Compound; Space group; Case; Functional; Calculated minimum direct energy gap [eV]
orthorhombic Ga₃P₂As; Pmm2, No. 25; same cell size and shape as In₃P₂As; HSE06; 0.345